crystal & case & method & remark & result \\
\hline
gas-phase dissociative electron attachment e⁻ + MgCpCl → MgCp⁻ + Cl & - & PBE0-D3(BJ)//ωB97X-D3(BJ) & not checked against measurements & thermodynamic threshold (T = 0 K) 3.87 eV \\
amorphous Al₂O₃ with a surface OH density of 7.2 nm⁻² & band of the bend of OH bonded to three Al (the higher in wavenumber of 2 such; one mode per cell) at the reacting site before the step O-H* + HfCl4 → O-HfCl3* + HCl, 1.1 nm² cell & r²SCAN+rVV10 & not checked against measurements; one small patch, and a learned potential made the glass; other bonds also changed, which the equation doesn't show & absolute IR intensity A per cell (E-field perpendicular to the surface) 0.0 km/mol \\
h-BN-like ZnO with 25% Mn substitution on the cation sublattice, layers constrained to be planar & stress-free, one quasi-random Zn36Mn12O48 cell & r²SCAN+rVV10 & not checked against measurements; an electronic state is unsure; a structure has almost no gap, so the k-mesh may be too coarse; sensitive to the k-mesh or electronic state & relative energy with respect to the wurtzite phase 79.8 meV per formula unit \\
monoclinic HfO₂(001) film on an amorphous SiO₂ substrate & Si atom (bonded to 3 O at 1.68 to 1.71 Å and 1 Hf at 2.86 Å; 1.3 Å from the defect's centre; 0.6 Å into the amorphous SiO2 from the interface) at an O vacancy (charge -1; spin moment 1 μB; 0.6 Å into the amorphous SiO2 from the interface) in a stack & hybrid DFT (HSE06) & one small model of the interface & q_Si (IAO, ground state) 0.97 e \\
Ge(100)-(2×1), with one H on each dimer atom, after replacing 0.8 H per nm² by F & 1.28 nm² cell & HSE06//r²SCAN+rVV10 & r2SCAN+rVV10 missed its lab check on level shifts & modification-induced vacuum level shift, measured against the potential deep inside the slab 0.31 eV \\
hydroxylated α-cristobalite SiO₂(101) (single silanols, 4.9 OH/nm²) & band of the skeletal bend at C bonded to Mo and O (mixed with the skeletal bend at Mo bonded to five C and O; torsion of OH bonded to Si; the 4th highest in wavenumber of 4 such; one mode per cell) at the reacting site after the step Mo(CO)6 → Mo(CO)5* + CO, 1.6 nm² cell & rev-vdW-DF2 & not checked against measurements; the product may have lower forms; less sure, as it couples to atoms that were held & absolute IR intensity A per cell (E-field perpendicular to the surface) 19 km/mol \\
gaseous As(SMe)3 & name: tris(methanethiolato)arsine & binary-encounter-Bethe (BEB) theory on G0W0 levels//ωB97X-D3(BJ) & not checked against measurements & Maxwellian EII rate coefficient at kT_e = 2 eV 1.3e-15 m³/s; Maxwellian EII rate coefficient at kT_e = 3 eV 8.8e-15 m³/s; Maxwellian EII rate coefficient at kT_e = 5 eV 4.8e-14 m³/s; Maxwellian EII rate coefficient at kT_e = 10 eV 2.2e-13 m³/s \\
the reaction SiH3Cl* → SiH2Cl* + H* on Ni/Si-terminated NiSi(111) precovered with 7.8 Ni per nm² & 1.16 nm² cell & optB88-vdW//rev-vdW-DF2 & the same calculation in rev-vdW-DF2 missed its lab check on clean surfaces' barriers; the saddle is mainly another motion than the bond's breaking; it binds differently on the clean surface; the clean surface's value is doubtful & ΔΔE_TS (covered − clean, each vs. gas phase) -1.14 eV \\
bond-breaking step that turns adsorbed RuH(PF₃)₂ into adsorbed Ru(PF₃)₂ plus hydrogen adatom on Al/Ru-terminated RuAl(110) & - & rev-vdW-DF2 & this method puts whole depositions too far uphill; a pose with a barely broken bond is lower & energy change of the surface reaction, each species adsorbed on its own -0.31 eV \\
PF₂(ads) → PF(ads) + F(ads) on the Rh(100) surface & - & RPBE//rev-vdW-DF2 & not checked against measurements & energy change of the surface reaction, each species adsorbed on its own -0.53 eV \\
Al substituting for Mo at the coincidence interface of tetragonal MoSi₂(110) with bcc Ta(110) & one solute atom per 1.06 nm², matched at 3:7 surface cells, rotated by 24.7°, Ta strained by 1.4% and -3.1% & DFT (r2SCAN) & this method missed its lab check; an idealized interface, with no sites tried inside the Ta; the conductor would break within itself first & ΔW_sep per solute atom (Rice-Wang), solute on the Ta fracture surface, negative for embrittlement -0.42 eV; segregation-induced change in ideal work of fracture per unit area, solute ending up on the Ta fracture surface -0.06 J/m^2 \\
vitreous Nb₂O₅ & one triplet O2 molecule, at one cell's bottleneck, in a ring of 6 Nb and 6 O atoms, centred 2.33 Å from the nearest atom of the undisturbed glass, closest contact O to O 2.57 Å & r²SCAN on r²SCAN+rVV10 geometries & not checked against measurements; a learned potential made the glass; bonds of the glass change; the search can miss sites where the gas takes an electron or reacts & ETS − E_gas for permeation (TS: highest point of the easiest path through the glass, gas: free-gas reference state) 0.65 eV; overall diffusion barrier along the optimal minimum-energy path (MEP) through the glass, referenced to the lowest-energy site 0.81 eV \\
the gas-phase ligand exchange SiHI2CH2CH3 + Zn(C2H5)2 → SiI2(CH2CH3)2 + ZnH(C2H5) & - & PBE0-D3(BJ)//ωB97X-D3(BJ) & not checked against measurements & enthalpic barrier at 298 K from infinitely separated reactants along the singlet reaction path 90.2 kJ/mol \\
rhombohedral barium titanate & Ta at the Ba position & hybrid DFT (HSE06) & this charge state isn't settled & nearest-neighbour Ta–O distance, charge state +3 1.89 Å; off-centre displacement of the Ta atom at charge +3 1.00 Å; nearest-neighbour Ta–O distance, charge state +2 1.89 Å; off-centre displacement of the Ta atom at charge +2 0.98 Å \\
gas-phase dissociative ionization e⁻ + Sc(vinyl)3 → Sc(vinyl)2⁺ + C2H3 + 2 e⁻ & - & r²SCAN-D4//ωB97X-D3(BJ) & not checked against measurements & thermodynamic threshold (T = 0 K) 8.88 eV \\
Si dangling bond with mixed back-bonding (two O, one Si) near SiO₂-covered Si(001), model 2 & 0.9 Å into the amorphous SiO2 from interface 1, total charge 0, reaction: Si-F + H2O → Si-OH + HF & DFT (r2SCAN) & one path at one site in one model; the products have a lower arrangement; not checked against measurements & reverse energy barrier 0.89 eV; reaction energy, ΔE 0.43 eV \\
amorphous-phase In₂O₃ & In atom (with a share of the trapped electrons; neighbours O at 2.08, 2.13, 2.17 and 2.59 Å; nearest metal In at 2.89 Å; 1.43 Å from the defect) at an O vacancy with one H 3.3 Å away (charge -1; as H on metal; the missing O was bonded to 3 In; the metals nearest to the vacant site are In at 1.4 Å, In at 1.9 Å, In at 2.3 Å, In at 3.1 Å and In at 3.8 Å) & DFT (r2SCAN) & a learned potential made the glass; metals trap two of the electrons, and in HSE06 such forms are almost never as stable as charge +1 & sphere-projected s population difference for the same atom (defective minus defect-free) 0.10 \\
monoclinic ZrO₂(010) sandwiched between TiN(001) electrodes & N atom (bonded to 5 Ti at 2.05 to 2.15 Å and 1 Al at 2.32 Å; bonded to the added Al; in the electrode's outer plane) at Al on Zr's site (2.4 Å into the monoclinic ZrO2(010) from the electrode's outer plane) in a stack & PBEsol ΔSCF on r²SCAN geometries & atoms' shifts narrowly missed their lab check; one small model of the interface; the stack has a lower, rebuilt form; includes a wider rearrangement of the stack; the stack's own moments are left out & N 1s chemical shift relative to the same atom in the absence of the defect -0.20 eV; N 1s initial-state shift referenced to the same atom without the defect -0.23 eV; final-state term of ΔEB(N 1s) relative to the same atom in the defect-free model 0.03 eV \\
individual Ru ad-atom on Ru(0001) whose topmost layer has one in four atoms replaced by Sb & - & transition-state theory on RPBE with PBEsol's prefactor & not checked against measurements; functionals disagree on its spin; the added element's arrangement is assumed & hopping rate per path in the easiest direction at 25 °C 260 s⁻¹; hopping rate per path in the easiest direction at 100 °C 26000 s⁻¹ \\
amorphous multicomponent oxide with In, Ga and Zn cations in a mole ratio of 1:1:2 & O atom (neighbours Zn at 1.89 Å (which has 4 O), In at 2.12 Å (6 O), In at 2.13 Å (6 O)), defect-free, quenched sample 8 & LAK ΔSCF on r²SCAN geometries & not checked against measurements; a learned potential made the glass & O 1s chemical shift in binding energy, referenced to the average of all O sites in the defect-free film -1.01 eV \\
amorphous Ga-Zn oxide (Ga:Zn = 1:5) & Zn atom (bonded to 3 O; to 4 O without the defect; 3.44 Å from the defect) at interstitial H (charge -1; as H on metal; nearest metals Zn at 1.7 Å, Zn at 1.7 Å, Ga at 2.9 Å, Zn at 3.2 Å and Zn at 3.2 Å) & HSE06 on r²SCAN geometries & such values missed their lab check; a learned potential made the glass; usually not the lowest form at this charge & ⁶⁷Zn quadrupolar coupling constant C_Q 48.0 MHz \\
surface-bound atomic nitrogen on molybdenum (100) & 1.3 N atoms/nm², most stable site & rev-vdW-DF2 & run without spin, though it may be magnetic & height of N relative to the top atomic plane of the clean surface 0.56 Å; shortest N–Mo distance 2.15 Å; Bader net atomic charge Q(N) -1.33 e \\
amorphous Ga-Zn-O with Ga:Zn = 2:1 & Ga atom (neighbours O at 1.84, 1.89, 1.91 and 1.94 Å; nearest metal Zn at 2.98 Å; 4.87 Å from the defect) at an O vacancy (charge +1; the missing O was bonded to 2 Ga and 1 Zn; nearest metals Ga at 1.9 Å, Zn at 2.5 Å, Zn at 2.9 Å, Ga at 3.2 Å and Ga at 3.5 Å) & DFT (r2SCAN) & a learned potential made the glass; this form is never the stable one in HSE06 & s-like net spin within the atom's PAW radius 0.003 electrons; p-projected spin density integrated over the atomic PAW sphere 0.003 electrons; on-site d spin population (PAW sphere) 0.001 electrons \\
bilayer of GaSe-type In2SSe (Se-In-In-S from the bottom) on GaSe-type In2SSe (S-In-In-Se from the bottom) sliding from AbbA BaaB to AbbA CbbC stacking & sites lettered from the bottom, anions in capitals & DFT (LDA) & not checked against measurements; the LDA lacks long-range dispersion & interlayer binding energy (in AbbA CbbC stacking) 10.00 meV/Å² \\